amorphous HfO₂ with 6.7 × 10¹⁴ F atoms/cm², full inhibitor layer of butanethiol (bound by BuSH + F* → C4H9S* + HF), 1.19 nm² cell, 4.2 molecules per nm²
functional: r2SCAN+rVV10
remark: one patch of a glass that a learned potential made; sensitive to the site; the full layer is unfavourable at 200 °C and 100 Pa; the slab has a lower form; this layer may not form
average S-Hf bond length to the surface: 2.61 Å
mean net Bader charge of the largest adsorbed fragment per molecule: -0.57 e
shift in the slab cell's dipole moment on inhibitor coverage, relative to the uninhibited surface (positive end towards vacuum counted as positive): 0.63 e Å

Sb-doped InGaZnO₄ (R3m, 6.25% of In sites, 7.7×10²⁰ cm⁻³), crystal with Ga and Zn in separate layers, periodic array of neutral dopants, at the undoped r2SCAN lattice, no spin-orbit coupling
functional: TASK on r2SCAN geometries
remark: not checked against measurements; one dopant per cell can't show mixed charge states
number of free carriers per dopant atom in the host bands: 0.00

TiN(111), with a full layer of O in the places of the next N, and H on one O in three, carrying the product of O-H* + RuO4 → O* and (RuO4·H)*, reaction RuO3(OH)* + H2 → (RuO3(OH)·H2)* (with its H-H bond parted), 0.93 nm² cell
functional: rev-vdW-DF2//r2SCAN+rVV10
remark: not checked against measurements; other bonds change too; the path was followed in a higher electronic state; the reference surface relaxed to a lower form
ETS relative to the separated reactants: 0.63 eV

methylated amorphous SiO₂ with 2.8 × 10¹⁴ Si-CH₃/cm² and 1.4 × 10¹⁴ OH/cm² (SiOCH model), reaction ethanedithiol → C2H5S2* + H* (by S-H scission, opening one of the surface's Si-O bonds; ethanedithiol = 1,2-ethanedithiol), 1.45 nm² cell
functional: optB88-vdW//r2SCAN+rVV10
remark: r2SCAN+rVV10 missed its lab check on barriers; one patch of a glass that a learned potential made; the slab may have a lower form
Ea from the adsorbed state: 1.47 eV
ETS relative to the separated reactants: 0.48 eV